Formula; Space group; Method; Formation energy referenced to the Amm2 phases of Al4P3As and Al4N3As [meV per atom]
Al4P2NAs; Pm, #6; PBE; 109.0